Computed values

Formula & Symmetry & System & Functional & Result \\
\hline
V₃C₂N & Immm & biaxial ε∥ = +0.5%, (001) plane & DFT-r2SCAN & volume per atom 8.9 Å³/atom \\
AgGaI₄ & I-4 & 3 GPa & WC & computed energy gap 1.65 eV \\